Simulation summary

1. a Si dangling bond (backed by three O) with added OH near the interface of SiO2 on Si0.75Ge0.25(001) strained to Si, 3.6 Å into the amorphous SiO2 from interface 2: r2SCAN (remark: one site in one model; shallow levels aren't counted; a lower structure may be missing) thermodynamically stable charge state for all Fermi levels in the Si$_{0.75}$Ge$_{0.25}$ gap 0.00 e